DFT results

Ag (Fm-3m), free-standing 0.87 nm diameter [100] nanowire, 14 atoms per repeat, 300 K, current along the wire
functional: r2SCAN
remark: not checked against measurements
ballistic conductance (Fermi level shifted by -0.2 eV): 4.21 G₀
ballistic conductance (Fermi level shifted by -0.1 eV): 5.43 G₀
ballistic conductance (Fermi level shifted by +0.1 eV): 7.91 G₀
ballistic conductance (Fermi level shifted by +0.2 eV): 7.73 G₀

amorphous Si28B6P4O75 (BPSG, 3 B : 2 P : 14 Si), reaction Si-O + H2O → Si-OH + H-O of one molecule with one Si-O bond, one bond chosen as representative, 1.61 Å long, coordination 4 O at the attacked Si and 2 Si at the leaving O, angle at that O 144°
functional: r2SCAN+rVV10
remark: this method missed its lab check on reaction energies; the glass is a bond-switching model
reaction energy (from the free gas and the empty glass, negative if favourable): 0.45 eV

bare RuAl(110) surface, surface Ru atom (bonded to 6 Al and 4 Ru, and to Cl and Mo of the adsorbate; 0.3 Å above the adsorbate-free surface's top heavy atom) beside reacted MoO2Cl2 (split into Cl2MoO (on Al and Ru) and O (on Al and Ru)), coverage 1.00 × 10¹⁴ cm⁻²
functional: RPBE ΔSCF on r2SCAN+rVV10 geometries
remark: its lab check passed, but had no case like this; other products may be lower
core-level Ru 3d5/2 binding-energy shift (relative to the substrate's own line): 0.47 eV

dried a-SiO2 slab with a free OH coverage of 1.4 nm⁻² and strained Si exposed at the surface, C atom (bonded to H, O and C) of intact adsorbed MeCHO, coverage 0.69 × 10¹⁴ cm⁻²
functional: r2SCAN ΔSCF on r2SCAN+rVV10 geometries
remark: its lab check passed, but had no case like this; one small patch, and a learned potential made the glass; the surface is metastable, as it has a lower form; at best metastable, as a reacted form is lower; less sure, as electrons probably drifted into a level that the hole pulls down
core-level C 1s binding energy (from the vacuum level of the adsorbate-free surface, calibrated to one measured line): 294.68 eV

gas-phase reaction BBr3 + CH3OH → BBr2OCH3 + HBr
functional: transition-state theory with Eckart tunneling on PBE0-D3(BJ)//ωB97X-D3(BJ)
remark: the same calculation in ωB97M-V missed its lab check on rates
log10 of the rate constant in cm³ molecule⁻¹ s⁻¹ (100 °C, high-pressure limit): -14.8
log10 of the rate constant in cm³ molecule⁻¹ s⁻¹ (200 °C, high-pressure limit): -14.6
log10 of the rate constant in cm³ molecule⁻¹ s⁻¹ (300 °C, high-pressure limit): -14.5
log10 of the rate constant in cm³ molecule⁻¹ s⁻¹ (400 °C, high-pressure limit): -14.4

breaking of the Ga-Sb bond in a cluster model of GaSb, Ga(OH)2(H2O)-SbH2, on reaction with OH⁻ in the aqueous phase, 3 more waters included explicitly, 1 mol dm⁻³ etchant, proceeds by hydrolysis
functional: ωB97M-V/SMD//B3LYP-D4
remark: this method missed its lab check; the metal has fewer neighbors than in many solids, so may react far more easily than its film; the metal may hold too few waters; ωB97M-V's barriers on metals are below measured ones
gas-phase electronic part of the Gibbs energy barrier at 25 °C: 72.0 kJ/mol
continuum solvation part of the Gibbs energy barrier at 25 °C: 21.3 kJ/mol
zero-point part of the Gibbs energy barrier at 25 °C: -17.8 kJ/mol
thermal enthalpy part of the Gibbs energy barrier at 25 °C: -0.7 kJ/mol
entropic (-TΔS) part of the Gibbs energy barrier at 25 °C: 1.1 kJ/mol

amorphous ternary oxide containing indium and zinc in a mole ratio of 5 to 1, O atom (bonded to 1 In and 2 Zn; 3.73 Å from the defect) at an O vacancy (charge +2; the missing O was bonded to 1 In and 2 Zn; nearest metals In at 2.4 Å, Zn at 2.4 Å, Zn at 2.7 Å, In at 3.6 Å and In at 3.7 Å)
functional: r2SCAN
remark: such values missed their lab check; a learned potential made the glass
quadrupole coupling C_Q of ¹⁷O: 5.11 MHz
field-gradient asymmetry η: 0.19

amorphous Al2O3 surface bearing 7.2 OH groups per nm², reaction O-H* + Mo(NtBu)2(NMe2)2 → O-Mo(NtBu)2(NMe2)* + HNMe2 (Mo(NtBu)2(NMe2)2 = bis(tert-butylimido)bis(dimethylamido)molybdenum) at a full inhibitor layer of bis(dimethylamino)dimethylsilane (bound by SiMe2(NMe2)2 + H* → SiC4H12N* + C2H7N; 1.8 per nm²), surface cell area 1.11 nm², p = 10 Pa
functional: transition-state theory on ωB97M-V//r2SCAN+rVV10
remark: not checked against measurements; an unconfirmed saddle; one patch of a glass that a learned potential made; the slab has a lower form; with estimated vibrations
log10 of the reverse rate constant in s⁻¹ (250 °C): 8.4
log10 of the reaction probability per collision (250 °C): -13.7

fluorine-doped R3m InGaZnO4 with a dopant concentration of 1.4×10²¹ cm⁻³ (2.78% of the oxygen sites), crystal with Ga and Zn in separate layers, periodic array of neutral dopants, site beside 1 Ga and 3 Zn, at the undoped r2SCAN lattice, site symmetry m, no spin-orbit coupling
functional: LAK on r2SCAN geometries
remark: the same calculation in HSE06 missed its lab check; another form is close in energy, and other methods may prefer it
calculated change in the band gap on doping (between the host-like band edges): 0.035 eV

reaction TiCl4(g) + Si2H6(g) → Ti(SiH3)Cl3(g) + SiH3Cl(g)
functional: PBE0-D3(BJ)//ωB97X-D3(BJ)
remark: not checked against measurements
activation enthalpy at 298 K (from separated reactants, singlet path): 156.2 kJ/mol

gas-phase dissociative ionization e⁻ + LaCl2(NMe2) → LaCl2⁺ + NMe2 + 2 e⁻
functional: r2SCAN-D4//ωB97X-D3(BJ)
remark: not checked against measurements
thermochemical threshold energy at 0 K: 9.41 eV

isolated Li⁰–Ir⁰ atom pair, lowest state found, referenced to the free atoms
functional: scalar-relativistic r2SCAN
remark: not checked against measurements
interaction energy (0.125 Å apart): 9564.6 eV
interaction energy (0.15 Å apart): 6796.8 eV
interaction energy (0.2 Å apart): 3748.7 eV
interaction energy (0.25 Å apart): 2282.8 eV
interaction energy (0.3 Å apart): 1494.9 eV
interaction energy (0.35 Å apart): 1022.1 eV

reaction Ir(MeCp)(chd)* → Ir(cyclo[C(CH2)CHCHCHCH])(chd)* + H* on Ir(111) precovered with 5.0 O per nm², 1.61 nm² cell, chd: 1,3-cyclohexadiene
functional: rev-vdW-DF2
C-H distance in the transition state (breaking bond): 1.48 Å
magnitude of the transition state's imaginary frequency (rigid slab): 837 cm-1
net Bader charge on the adsorbate in the transition state: 0.40 e
zero-point correction to the forward barrier: -0.10 eV

one Pt atom on free-standing monolayer h-BN with a 21.8° tilt boundary of pentagons and heptagons, with B-B bonds
functional: r2SCAN+rVV10
remark: not checked against measurements
barrier to pass through the sheet from where it lands (from above): 3.26 eV
barrier to pass through the sheet from where it lands (from below): 3.27 eV

surface reaction HCOO_ads → CO2_ads + H_ads on single-crystal Mo(111)
functional: harmonic transition-state theory on RPBE//rev-vdW-DF2
remark: the path may rise further; only an estimate, as no saddle converged
log10 of the forward rate constant in s⁻¹ (200 °C): 8.5
log10 of the forward rate constant in s⁻¹ (300 °C): 9.2
log10 of the forward rate constant in s⁻¹ (400 °C): 9.6
log10 of the backward rate constant in s⁻¹ (300 °C, per site at unit coverages): 4.8

a-InGaZnO4 cooled at a rate of 270 × 10¹² K/s, O atom (bonded to 1 In and 2 Ga; 3.53 Å from the defect) at interstitial H (charge +1; as a hydroxyl; nearest metals Ga at 2.3 Å, In at 2.5 Å, Ga at 2.5 Å, Zn at 2.6 Å and Ga at 2.7 Å)
functional: r2SCAN
remark: such values missed their lab check; a learned potential made the glass
quadrupole coupling C_Q of ¹⁷O: 5.71 MHz
field-gradient asymmetry η: 0.25

cation-codoped polar orthorhombic Hf0.5Zr0.5O2 containing Sc (3.12% of cation sites) and Ta (3.12% of cation sites), zero stress, single Hf15Zr15ScTaO64 SQS, homogeneous polarization switching via the tetragonal phase
functional: LDA
remark: not checked against measurements
switching barrier: 57.3 meV per formula unit
energy of the reversed state relative to the start, with the dopants left in place: 0.4 meV per formula unit
spontaneous polarization (half the charge switched along c): 56.8 μC/cm²

Si (Fd-3m, No. 227), ordered alloy with tin at a site fraction x = 1/32 on the silicon sublattice, neutral Si31Sn supercell, space group I-43m, uniaxial tension along [111], all other stress components relaxed
functional: PBEsol
true tensile stress (at 15% tensile strain): 18.8 GPa
true tensile stress (at 17.5% tensile strain): 19.4 GPa
true tensile stress (at 20% tensile strain): 19.2 GPa
true tensile stress (at 22.5% tensile strain): 18.8 GPa

lone Na atom on a substrate-free h-BN monolayer having a single vacancy at an N site
functional: HSE06+rVV10 on r2SCAN+rVV10 geometries
remark: the same calculation in r2SCAN+rVV10 missed its lab check
binding energy (at its deepest site, against the free atom, positive if bound): 0.97 eV
energy relative to the free atom (at the transition state for passing through): 3.78 eV
energy relative to an adatom on the pristine sheet (at its deepest site): -0.84 eV
energy relative to an adatom on the pristine sheet (at the transition state for passing through): 3.91 eV

non-crystalline Ga2O3, O atom (bonded to 3 Ga; 2.84 Å from the defect) at an O vacancy (charge +2; the missing O was bonded to 3 Ga; nearest metals Ga at 2.1 Å, Ga at 2.1 Å, Ga at 2.3 Å, Ga at 2.7 Å and Ga at 3.1 Å)
functional: HSE06 on r2SCAN geometries
remark: such values missed their lab check; a learned potential made the glass
quadrupole coupling C_Q of ¹⁷O: 4.79 MHz

a-In–Ga–Zn–O with cation ratio In:Ga:Zn = 1:1:4, O atom (bonded to 1 In and 2 Zn; 3.59 Å from the defect) at interstitial H (charge +1; as a hydroxyl; nearest metals Ga at 2.4 Å, Zn at 2.6 Å, In at 2.6 Å, Ga at 3.1 Å and Ga at 3.5 Å)
functional: r2SCAN
remark: such values missed their lab check; a learned potential made the glass
quadrupole coupling C_Q of ¹⁷O: 4.48 MHz
field-gradient asymmetry η: 0.83

dissociation of rearranged SeO2Br⁺ into SeO2 and Br⁺ in the gas phase
functional: ωB97M-V//ωB97X-D3(BJ)
remark: not checked against measurements
dissociation energy at 0 K: 2.86 eV

the gas-phase dissociative ionization e⁻ + SbH2(OEt) → SbH(OEt) + H⁺ + 2 e⁻
functional: CCSD(T)//ωB97X-D3(BJ)
remark: not checked against measurements
thermochemical threshold energy at 0 K: 16.36 eV

a-In–Ga–Zn–O with cation ratio In:Ga:Zn = 2:2:1, O atom (bonded to 2 In and 1 Zn at 1.93 to 2.09 Å), quenched sample no. 3, free of defects
functional: r2SCAN with semicore states
remark: such values missed their lab check; a learned potential made the glass
quadrupole coupling C_Q of ¹⁷O: 5.67 MHz

[Co(H2O)6]³⁺ + C3H3N2⁻ ⇌ [Co(C3H4N2)(OH)(H2O)4]²⁺ + H2O in water, ligand, in any protonation state: pyrazole
functional: PBE0-D3(BJ)/SMD//B3LYP-D4 with no outer waters
remark: the same calculation in ωB97M-V/SMD missed its lab check; the method's mean absolute error on like measurements is 8.8 log units
log10 of the binding constant at 25 °C: 34.4

electron-impact ion-pair formation from gas-phase Ir(NH3) giving NH3⁺ + Ir⁻
functional: ωB97M-V//ωB97X-D3(BJ)
remark: not checked against measurements
thermochemical threshold energy at 0 K: 9.71 eV

formation of SiOC(CF3)(CHC(CF3)(O))* and CH3* from Si(CH3)(OC(CF3)(CHC(CF3)(O)))* on the (111) surface of copper
functional: harmonic transition-state theory on rev-vdW-DF2
remark: this method missed its lab check on barriers
log10 of the forward rate constant in s⁻¹ (200 °C): -4.6
log10 of the forward rate constant in s⁻¹ (300 °C): -1.5
log10 of the forward rate constant in s⁻¹ (400 °C): 0.6
log10 of the backward rate constant in s⁻¹ (300 °C, per site at unit coverages): 9.2

ordered Hf0.5Zr0.5O2 (Pc, No. 7), complex formed by the oxygen vacancy and aluminum at the hafnium position (V(O)–Al(Hf)), +1 charge state, polar o-phase, Hf and Zr ordered on alternate (001) planes, O site with O–Hf = 2.04–2.13 Å (×2) and O–Zr = 2.17 Å (×1)
functional: r2SCAN
Bader charge of O (one atom 1.8 Å from the defect's centre): -1.45 e
Bader charge of O (one atom 2.2 Å from the defect's centre): -1.41 e
Bader charge of O (one atom 2.3 Å from the defect's centre): -1.43 e
Bader charge of O (one atom 2.6 Å from the defect's centre, the lower in value of 2 sorts there): -1.44 e
Bader charge of O (one atom 2.6 Å from the defect's centre, the higher in value of 2 sorts there): -1.29 e
Bader charge of O (one atom 2.8 Å from the defect's centre): -1.32 e

*COH → *CO + *H on t-WSi2(112) (tetragonal phase, Si-terminated)
functional: harmonic transition-state theory on rev-vdW-DF2
remark: this method missed its lab check on barriers
log10 of the forward rate constant in s⁻¹ (200 °C): 6.9
log10 of the forward rate constant in s⁻¹ (300 °C): 7.9
log10 of the forward rate constant in s⁻¹ (400 °C): 8.7

the gas-phase abstraction SiH3N(CH3)2 + CH3 → SiH3N(CH2)(CH3) + CH4
functional: ωB97X-D3(BJ)
C-H distance (reacting bond in the first reactant): 1.11 Å
C-H Mayer bond order (reacting bond in the first reactant): 0.96
Hirshfeld charge on the C at the reaction site in the first reactant: -0.06 e

bare NiAl(110), surface Ni atom (bonded to 6 Al and 3 Ni, and to Ti of the adsorbate; 0.2 Å below the adsorbate-free surface's top heavy atom) beside intact adsorbed TiF4, coverage 1.08 per nm²
functional: RPBE ΔSCF on r2SCAN+rVV10 geometries
remark: its lab check passed, but had no case like this
core-level Ni 2p3/2 binding energy (from the Fermi level, calibrated to one measured line): 853.43 eV
core-level Ni 2p3/2 binding-energy shift (relative to the substrate's own line): 0.56 eV

adsorbed MoO2 on tetragonal MoSi2(112) (Si termination, Si precoverage 16.9 nm⁻²), A = 1.24 nm²
functional: optB88-vdW//rev-vdW-DF2
remark: the same calculation in rev-vdW-DF2 missed its lab check on clean surfaces; the surface itself rearranges; the layer rearranges into a lower form than its reference; the layer has a lower arrangement that the search missed
adsorption energy (negative if bound): -6.18 eV
change in adsorption energy from the clean surface (positive if weaker): -0.21 eV